Relaxed structures from a DFT study of Y on Al's site at the threading mixed (a+c) dislocation in AlN (P63mc)

They can include metastable forms and reference structures, such as a clean host or a free molecule. Learned potentials proposed many of the starting structures, and made any amorphous part.

The defect in the dipole's cell (Al335N336Y, charge -1, net moment 1 μB), relaxed in r2SCAN:
672
Lattice="18.421 -18.8895 1.8583 18.7425 18.8895 -2.6399 0 0 9.9566" pbc="T T T"
N 16.726 11.743 -1.463
N 22.902 11.656 -1.539
Al 27.489 7.232 -1.402
N 19.843 11.699 -1.416
Al 25.941 9.852 -1.263
N 21.579 14.377 -1.265
N 15.372 14.495 -1.267
Al 13.504 9.947 -1.16
N 18.506 14.422 -1.214
Al 24.436 7.207 -1.078
Al 26.069 4.576 -1.044
Al 15.113 7.208 -1.001
Al 22.878 9.872 -0.995
Al 24.467 12.519 -1.011
N 20.408 17.103 -0.955
Al 18.26 7.219 -0.884
Al 21.367 7.204 -0.909
Al 16.659 9.926 -0.938
Al 19.789 9.898 -0.886
Al 15.161 12.657 -0.907
N 17.328 17.164 -0.933
Al 27.89 2.022 -0.773
Al 16.833 4.519 -0.8
Al 19.956 4.522 -0.772
Al 23.034 4.521 -0.845
Al 18.31 12.604 -0.776
Al 21.413 12.571 -0.811
Al 31.403 1.26 -0.663
Al 24.84 1.849 -0.682
Al 34.518 1.021 -0.613
Al 18.676 1.823 -0.583
Al 21.762 1.821 -0.61
Al 16.983 15.339 -0.56
Al 20.091 15.288 -0.554
Al 29.598 -0.509 -0.544
Al 26.669 -0.816 -0.417
N 31.877 4.683 -0.284
Al 18.916 18.013 -0.252
Al 9.445 0.453 -0.07
Al 33.417 3.714 -0.078
N 7.097 4.409 -0.014
N 30.495 -4.239 0.129
Al 6.56 0.777 0.06
Al 3.506 0.869 0.073
Al 13.179 -3.683 0.238
Al 28.669 -3.491 0.15
N 28.986 4.635 0.34
N 8.832 7.084 0.295
Al 5.433 3.536 0.392
N 10.398 9.885 0.43
Al 30.397 -6.119 0.537
N 10.379 4.264 0.48
N 27.442 7.246 0.478
N 8.726 -4.671 0.641
Al 8.623 3.433 0.603
N 11.967 7.109 0.647
N 25.902 9.878 0.621
Al 11.769 -6.377 0.716
Al 30.559 3.859 0.747
Al 7.193 6.202 0.698
N 7.178 -7.28 0.798
N 26.055 4.557 0.837
N 24.416 7.21 0.809
N 13.527 9.93 0.757
Al 29.021 6.392 0.898
N 15.13 7.191 0.911
N 22.855 9.888 0.897
N 24.419 12.559 0.876
Al 10.258 -9.026 0.984
Al 10.279 -3.879 1.009
N 32.662 -1.565 0.97
N 13.678 4.41 0.961
N 23.041 4.51 1.048
Al 10.365 6.123 1.038
N 18.27 7.212 1.02
N 21.366 7.203 0.986
Al 27.474 9.001 1.048
N 16.669 9.93 0.971
N 19.784 9.907 1.014
N 15.166 12.67 1.001
Al 32.198 -3.433 1.072
N 27.931 1.948 1.111
N 16.853 4.497 1.108
N 19.971 4.509 1.129
N 18.296 12.624 1.127
N 21.382 12.598 1.085
Al 8.749 -6.42 1.211
N 5.834 -4.579 1.176
N 31.411 1.395 1.234
N 24.857 1.827 1.214
Al 11.938 8.972 1.185
N 29.558 -0.554 1.336
N 34.508 1.048 1.288
N 12.5 1.612 1.328
N 15.602 1.764 1.312
N 18.695 1.804 1.319
N 21.78 1.806 1.29
Al 25.984 6.343 1.312
N 20.04 15.326 1.342
N 16.937 15.371 1.334
Al 27.626 3.74 1.395
Al 13.557 6.261 1.414
Al 24.411 8.983 1.377
Al 13.523 11.776 1.351
N 7.802 -1.973 1.504
N 20.509 -0.904 1.522
N 23.586 -0.896 1.497
N 26.647 -0.834 1.474
Al 12.159 3.442 1.538
Al 22.928 6.307 1.545
Al 15.078 9.026 1.459
N 4.739 -1.837 1.615
N 11.319 -1.334 1.634
N 14.347 -0.994 1.635
N 17.429 -0.916 1.565
Al 34.276 -0.794 1.644
Al 24.612 3.634 1.636
Al 16.714 6.319 1.597
Al 19.837 6.316 1.635
Al 18.221 9.019 1.588
Al 21.333 8.992 1.559
Al 16.693 11.736 1.618
Al 22.915 11.651 1.55
N 18.87 18.056 1.646
N 22.327 -14.389 1.715
N 19.215 -14.333 1.736
Al 7.393 -3.753 1.737
N 19.227 -3.611 1.747
N 22.314 -3.615 1.714
Al 15.319 3.586 1.715
Al 21.545 3.614 1.748
Al 19.833 11.69 1.664
Al 15.258 14.48 1.713
N 25.425 -3.593 1.752
Al 31.319 -0.529 1.774
N 9.416 0.483 1.792
Al 18.447 3.617 1.773
N 33.39 3.788 1.792
Al 18.459 14.401 1.844
Al 21.556 14.358 1.816
N 16.158 -14.264 1.898
N 20.932 -11.687 1.874
N 24.076 -11.742 1.927
N 22.542 -9.024 1.927
N 20.928 -6.318 1.867
N 24.048 -6.327 1.894
N 16.167 -3.633 1.863
N 6.566 0.816 1.95
Al 23.362 0.919 1.925
Al 26.459 0.994 1.858
Al 29.56 1.342 1.9
Al 18.855 -17.969 1.964
N 17.836 -11.643 1.979
N 19.426 -8.992 1.958
N 25.684 -9.04 2.04
N 17.837 -6.308 1.96
Al 4.407 -3.646 1.993
N 28.573 -3.476 2.007
Al 14.125 0.837 2.009
N 3.521 0.897 1.971
Al 17.192 0.901 1.987
Al 20.274 0.909 1.967
Al 33.035 2.004 2.042
N 16.342 -8.979 2.135
N 27.197 -6.285 2.052
N 13.152 -3.759 2.105
Al 17.289 17.126 2.136
Al 20.374 17.076 2.117
Al 20.737 -15.295 2.222
N 14.777 -6.342 2.188
Al 19.007 -1.8 2.202
Al 22.086 -1.799 2.167
Al 25.174 -1.766 2.163
Al 28.26 -1.629 2.173
Al 11.176 0.523 2.178
Al 17.672 -15.247 2.31
N 14.77 -11.606 2.257
Al 15.941 -1.823 2.281
Al 9.488 -1.482 2.336
Al 6.351 -1.019 2.287
Al 3.253 -0.924 2.349
N 5.453 3.568 2.299
Al 22.473 -12.619 2.426
N 30.403 -6.213 2.438
Al 20.796 -4.507 2.366
Al 23.899 -4.501 2.372
Al 12.898 -1.97 2.398
Al 19.375 -12.579 2.457
Al 20.98 -9.904 2.51
Al 24.099 -9.935 2.548
N 13.268 -8.975 2.456
Al 19.399 -7.2 2.522
Al 22.496 -7.215 2.483
Al 17.732 -4.506 2.45
Al 27.033 -4.438 2.498
N 8.636 3.434 2.493
N 30.423 3.723 2.517
Al 17.899 -9.879 2.623
Al 25.634 -7.206 2.578
N 11.718 -6.346 2.594
N 7.215 6.213 2.606
Al 16.32 -12.534 2.652
N 11.727 -11.6 2.678
Al 27.24 -9.959 2.734
Al 16.343 -7.204 2.695
Al 14.717 -4.553 2.656
Al 8.195 1.593 2.653
Al 5.115 1.741 2.663
Al 2.034 1.801 2.671
Al 28.786 -7.15 2.829
N 10.151 -3.665 2.779
Al 31.965 4.611 2.827
N 28.96 6.361 2.778
N 8.829 8.899 2.791
Al 14.841 -9.856 2.888
N 10.208 -8.999 2.865
N 27.427 8.978 2.931
Al 13.298 -7.212 3.017
Al 30.354 -4.361 3.026
N 32.135 -3.457 3.012
Al 7.097 4.37 3.049
N 10.418 6.117 2.961
Al 13.298 -12.484 3.053
N 8.694 -6.365 3.089
Al 11.708 -4.559 3.11
N 11.972 8.951 3.104
N 25.93 6.313 3.198
Al 11.79 -9.859 3.275
N 27.526 3.674 3.259
N 13.588 6.241 3.325
N 24.374 8.967 3.265
N 13.553 11.794 3.256
N 12.143 3.448 3.431
N 22.888 6.285 3.439
Al 8.798 7.072 3.357
N 15.1 9.022 3.369
N 22.902 11.656 3.439
Al 10.266 -7.253 3.458
N 34.229 -0.767 3.528
N 24.546 3.599 3.527
Al 29.098 4.613 3.46
N 16.712 6.303 3.502
N 19.815 6.299 3.535
N 18.222 9.019 3.491
N 21.316 8.985 3.455
Al 10.352 9.871 3.504
N 16.711 11.76 3.527
N 7.293 -3.667 3.602
N 31.288 -0.542 3.646
N 15.3 3.563 3.622
N 21.497 3.585 3.647
Al 10.421 4.295 3.565
Al 27.49 7.231 3.576
N 19.842 11.7 3.563
N 18.414 3.592 3.676
Al 11.95 7.126 3.708
Al 25.941 9.852 3.715
N 18.533 14.424 3.748
N 21.587 14.377 3.709
N 15.433 14.556 3.651
Al 8.844 -4.63 3.759
N 23.308 0.886 3.826
N 26.403 0.965 3.759
N 29.517 1.304 3.788
Al 13.5 9.957 3.821
N 18.864 -17.943 3.865
Al 7.224 -7.263 3.896
N 4.34 -3.599 3.884
N 14.098 0.8 3.904
N 17.155 0.867 3.886
N 20.227 0.877 3.867
N 33.019 2.045 3.92
Al 26.067 4.578 3.933
Al 24.435 7.208 3.9
Al 32.617 -1.687 4.006
Al 13.655 4.457 4.023
Al 15.112 7.212 3.976
Al 16.652 9.936 4.041
Al 22.877 9.872 3.983
Al 24.468 12.519 3.966
N 20.415 17.106 4.019
N 17.344 17.182 4.047
N 20.75 -15.27 4.124
N 18.96 -1.834 4.1
N 22.035 -1.83 4.068
N 25.119 -1.796 4.065
N 28.197 -1.655 4.055
N 11.156 0.552 4.053
Al 23.032 4.524 4.133
Al 18.257 7.222 4.094
Al 21.366 7.205 4.069
Al 19.788 9.899 4.092
Al 15.138 12.708 4.063
N 17.672 -15.221 4.203
N 15.897 -1.863 4.177
N 9.431 -1.38 4.237
N 6.294 -0.965 4.188
N 3.2 -0.877 4.247
Al 27.882 2.021 4.197
Al 16.832 4.521 4.178
Al 19.953 4.524 4.206
Al 18.312 12.609 4.199
Al 21.415 12.572 4.166
N 22.481 -12.6 4.328
Al 5.844 -4.6 4.273
N 17.682 -4.536 4.343
N 20.749 -4.533 4.264
N 23.841 -4.528 4.275
N 12.878 -2.025 4.276
Al 34.483 0.98 4.345
Al 31.388 1.24 4.301
Al 24.829 1.857 4.292
N 19.371 -12.561 4.353
N 20.969 -9.899 4.409
N 19.367 -7.212 4.417
N 22.474 -7.228 4.386
N 26.926 -4.483 4.377
Al 12.502 1.681 4.398
Al 15.586 1.797 4.386
Al 18.672 1.824 4.395
Al 21.755 1.824 4.368
Al 20.111 15.29 4.421
Al 17.06 15.351 4.424
N 16.302 -12.511 4.538
N 17.875 -9.873 4.515
N 24.1 -9.937 4.454
N 25.618 -7.231 4.488
N 14.652 -4.59 4.539
Al 29.559 -0.516 4.452
N 8.145 1.656 4.543
Al 17.376 -17.033 4.591
N 16.296 -7.218 4.584
Al 7.747 -2.046 4.603
Al 17.412 -0.891 4.643
Al 20.486 -0.886 4.6
Al 23.557 -0.874 4.577
Al 26.611 -0.786 4.558
N 1.99 1.845 4.57
N 5.075 1.788 4.561
N 28.756 -7.232 4.734
Al 4.705 -1.868 4.692
Al 11.289 -1.213 4.729
Al 14.334 -0.95 4.711
N 31.877 4.672 4.692
Al 18.936 18.023 4.729
Al 19.247 -14.371 4.819
Al 22.345 -14.42 4.79
N 14.801 -9.862 4.773
N 29.962 -4.492 4.798
Al 19.211 -3.595 4.827
Al 22.281 -3.599 4.792
Al 25.36 -3.569 4.837
N 13.255 -12.497 4.93
N 13.239 -7.24 4.9
Al 20.919 -6.306 4.945
Al 16.165 -3.607 4.949
Al 28.439 -3.477 4.93
Al 9.443 0.453 4.909
Al 33.416 3.698 4.897
Al 16.214 -14.31 4.99
Al 24.07 -11.754 4.996
Al 20.945 -11.701 4.953
Al 19.437 -8.991 5.04
Al 22.536 -9.021 5.001
Al 17.842 -6.296 5.044
Al 24.026 -6.31 4.965
N 11.623 -4.639 4.978
Al 6.556 0.777 5.038
N 7.095 4.407 4.964
Al 17.87 -11.66 5.066
Al 25.664 -9.038 5.107
Al 27.16 -6.256 5.114
Al 3.499 0.868 5.05
N 11.743 -9.881 5.156
Al 16.369 -8.979 5.225
Al 13.178 -3.683 5.217
N 10.209 -7.284 5.337
Al 14.798 -6.323 5.283
N 29 4.627 5.321
N 8.829 7.081 5.275
Al 14.826 -11.63 5.352
Al 30.277 -6.207 5.433
Al 5.431 3.535 5.371
N 10.384 9.871 5.422
N 10.379 4.263 5.458
N 27.446 7.243 5.456
Al 13.312 -8.989 5.551
N 8.727 -4.672 5.619
Al 8.622 3.432 5.581
N 11.968 7.107 5.625
N 25.903 9.877 5.599
Al 11.769 -6.378 5.694
Al 30.57 3.831 5.729
Al 7.191 6.2 5.678
N 13.537 9.927 5.737
Al 11.789 -11.63 5.777
N 7.178 -7.28 5.777
N 26.055 4.559 5.814
N 24.417 7.21 5.787
N 32.726 -1.458 5.915
N 13.678 4.41 5.94
Al 29.026 6.387 5.874
N 15.131 7.19 5.889
N 16.669 9.933 5.948
N 22.856 9.887 5.875
N 24.422 12.558 5.854
Al 10.258 -9.026 5.962
Al 10.279 -3.879 5.986
N 23.039 4.513 6.026
Al 10.365 6.122 6.016
N 18.269 7.213 5.998
N 21.366 7.203 5.964
Al 27.476 8.999 6.026
N 19.785 9.906 5.992
N 15.166 12.716 5.977
N 27.928 1.953 6.084
N 16.853 4.497 6.086
N 19.97 4.51 6.107
N 18.305 12.628 6.103
N 21.386 12.597 6.063
Al 8.749 -6.42 6.189
N 5.837 -4.579 6.153
N 31.404 1.436 6.197
N 24.847 1.839 6.192
Al 11.94 8.971 6.16
N 29.563 -0.531 6.331
N 34.517 1.087 6.252
N 12.5 1.611 6.306
N 15.601 1.764 6.29
N 18.693 1.804 6.297
N 21.775 1.807 6.268
Al 25.986 6.344 6.29
Al 13.515 11.781 6.32
N 20.073 15.328 6.321
N 17.037 15.381 6.326
Al 32.613 -3.239 6.366
N 26.597 -0.783 6.448
Al 27.628 3.743 6.368
Al 13.558 6.261 6.392
Al 15.081 9.024 6.437
Al 24.412 8.983 6.355
N 17.331 -16.993 6.485
N 7.803 -1.972 6.482
N 17.427 -0.916 6.543
N 20.502 -0.903 6.501
N 23.569 -0.891 6.476
Al 12.158 3.442 6.516
Al 22.927 6.308 6.524
Al 21.334 8.991 6.538
Al 22.918 11.65 6.528
N 4.742 -1.836 6.592
N 11.318 -1.335 6.612
N 14.346 -0.994 6.613
Al 34.328 -0.732 6.634
Al 24.61 3.641 6.616
Al 16.714 6.318 6.575
Al 19.837 6.316 6.613
Al 18.221 9.02 6.565
Al 16.694 11.741 6.582
Al 19.837 11.687 6.641
N 18.903 18.068 6.625
N 22.324 -14.391 6.694
N 19.209 -14.339 6.713
Al 7.395 -3.753 6.715
N 19.221 -3.612 6.726
N 22.295 -3.615 6.695
N 25.366 -3.583 6.743
Al 31.338 -0.489 6.739
Al 15.319 3.586 6.693
Al 21.544 3.615 6.727
N 20.924 -6.319 6.846
N 16.164 -3.633 6.842
N 28.332 -3.347 6.766
N 9.416 0.484 6.771
Al 26.447 1.024 6.845
Al 18.447 3.618 6.751
N 33.389 3.8 6.77
Al 18.514 14.395 6.841
Al 21.575 14.355 6.797
Al 15.407 14.498 6.801
Al 18.841 -17.977 6.939
N 16.154 -14.272 6.874
N 20.93 -11.689 6.852
N 24.076 -11.742 6.906
N 19.424 -8.994 6.937
N 22.539 -9.025 6.905
N 17.835 -6.309 6.939
N 24.04 -6.325 6.873
N 6.567 0.817 6.928
N 3.522 0.899 6.949
Al 20.272 0.91 6.946
Al 23.358 0.924 6.904
Al 29.561 1.364 6.887
N 17.834 -11.646 6.957
N 25.683 -9.038 7.019
N 27.189 -6.258 7.033
Al 4.413 -3.645 6.97
Al 14.125 0.836 6.988
Al 17.191 0.901 6.966
Al 33.039 2.02 7.027
N 16.341 -8.981 7.114
N 13.151 -3.76 7.083
Al 22.078 -1.798 7.148
Al 25.158 -1.755 7.143
Al 28.2 -1.576 7.098
Al 17.335 17.141 7.123
Al 20.394 17.077 7.1
Al 20.733 -15.298 7.2
N 14.769 -11.61 7.236
N 14.776 -6.343 7.167
Al 19.003 -1.8 7.181
Al 11.176 0.523 7.156
Al 17.664 -15.259 7.283
Al 20.787 -4.509 7.346
Al 15.94 -1.823 7.26
Al 9.488 -1.483 7.314
Al 6.354 -1.018 7.264
Al 3.26 -0.922 7.326
N 5.455 3.571 7.277
Al 19.373 -12.583 7.435
Al 22.472 -12.62 7.404
N 13.268 -8.977 7.434
N 30.384 -6.305 7.358
Al 17.728 -4.507 7.43
Al 23.876 -4.502 7.357
Al 12.897 -1.97 7.376
Al 20.978 -9.906 7.488
Al 24.099 -9.933 7.525
Al 19.397 -7.202 7.5
Al 22.494 -7.217 7.461
Al 25.634 -7.198 7.548
Al 27.005 -4.393 7.456
N 8.637 3.437 7.471
N 30.422 3.724 7.504
Al 16.318 -12.54 7.63
Al 17.898 -9.882 7.601
N 11.719 -6.347 7.572
Al 14.715 -4.554 7.634
Al 8.196 1.595 7.631
Al 5.117 1.743 7.641
Al 2.038 1.805 7.65
N 7.219 6.22 7.586
N 11.73 -11.603 7.656
Al 27.232 -9.965 7.72
Al 16.342 -7.205 7.674
Y 30.33 -4.085 7.682
N 10.209 -9.001 7.843
Al 28.784 -7.16 7.804
N 10.152 -3.665 7.756
Al 31.962 4.618 7.806
N 28.959 6.362 7.755
Al 14.84 -9.859 7.866
N 10.419 6.122 7.939
N 27.427 8.978 7.909
Al 13.298 -12.493 8.029
Al 13.298 -7.214 7.995
Al 7.099 4.374 8.028
N 8.695 -6.366 8.067
Al 11.708 -4.56 8.088
N 11.978 8.957 8.077
N 32.524 -3.213 8.2
N 27.526 3.67 8.235
N 25.931 6.312 8.177
N 24.375 8.967 8.244
N 13.574 11.783 8.244
Al 11.791 -9.862 8.253
N 13.587 6.242 8.303
Al 8.805 7.085 8.336
N 15.105 9.017 8.348
Al 10.267 -7.255 8.436
N 12.143 3.449 8.409
Al 29.093 4.617 8.436
N 22.889 6.283 8.418
N 21.318 8.984 8.434
N 34.317 -0.685 8.522
N 24.55 3.595 8.508
Al 10.421 4.298 8.542
N 16.714 6.301 8.48
N 19.817 6.297 8.513
N 18.227 9.013 8.469
Al 10.382 9.911 8.478
N 7.297 -3.667 8.58
N 31.342 -0.506 8.611
N 15.3 3.563 8.6
N 21.5 3.583 8.626
Al 8.846 -4.631 8.737
N 26.423 0.954 8.749
N 18.416 3.59 8.655
Al 11.95 7.13 8.686
N 18.867 -17.934 8.841
N 20.232 0.876 8.847
N 23.318 0.883 8.805
N 29.531 1.314 8.775
Al 7.226 -7.264 8.874
N 4.351 -3.599 8.861
N 14.1 0.8 8.883
N 17.157 0.866 8.865
N 33.034 2.065 8.909
N 22.053 -1.831 9.049
N 25.157 -1.797 9.048
N 28.279 -1.699 9.022
Al 32.74 -1.563 9.04
N 11.158 0.551 9.03
Al 13.655 4.457 9.001
N 20.752 -15.266 9.102
N 18.967 -1.834 9.08
N 17.675 -15.21 9.178
N 20.768 -4.53 9.245
N 15.9 -1.863 9.156
N 9.433 -1.381 9.216
N 6.3 -0.964 9.166
N 3.213 -0.875 9.226
N 19.373 -12.557 9.331
N 22.484 -12.596 9.306
Al 5.851 -4.602 9.252
N 17.688 -4.535 9.322
N 23.896 -4.523 9.264
N 12.88 -2.025 9.254
N 20.972 -9.896 9.388
N 24.107 -9.929 9.433
N 19.372 -7.209 9.396
N 22.485 -7.222 9.364
N 27.118 -4.445 9.398
Al 12.502 1.681 9.376
Al 15.587 1.797 9.365
N 16.303 -12.507 9.515
N 17.876 -9.871 9.493
N 25.645 -7.212 9.463
N 14.654 -4.589 9.518
N 8.148 1.657 9.522
N 2.001 1.849 9.549
N 5.08 1.789 9.54
Al 17.385 -17.017 9.569
N 27.265 -9.965 9.635
N 16.298 -7.216 9.562
Al 7.75 -2.047 9.582
Al 17.417 -0.891 9.621
Al 20.496 -0.887 9.579
Al 23.581 -0.879 9.556
N 28.834 -7.14 9.73
Al 4.713 -1.869 9.671
Al 11.291 -1.213 9.708
Al 14.336 -0.951 9.69
Al 19.25 -14.367 9.797
Al 22.347 -14.417 9.768
N 14.802 -9.86 9.751
Al 19.221 -3.595 9.805
Al 22.31 -3.599 9.771
Al 25.443 -3.566 9.812
N 13.254 -12.493 9.907
Al 20.947 -11.698 9.931
N 13.24 -7.239 9.879
Al 20.925 -6.305 9.924
Al 24.041 -6.309 9.946
Al 16.169 -3.607 9.927
Al 16.215 -14.304 9.969
Al 17.872 -11.658 10.044
Al 24.073 -11.749 9.975
Al 19.439 -8.99 10.018
Al 22.54 -9.018 9.98
Al 17.845 -6.295 10.022
N 11.623 -4.638 9.956
N 11.742 -9.879 10.134
Al 25.671 -9.028 10.088
Al 27.192 -6.254 10.101
Al 16.37 -8.978 10.203
Al 14.826 -11.628 10.329
N 10.208 -7.284 10.315
Al 14.799 -6.323 10.261
Al 13.312 -8.988 10.529
Al 11.788 -11.628 10.755
N 17.354 -16.97 11.468
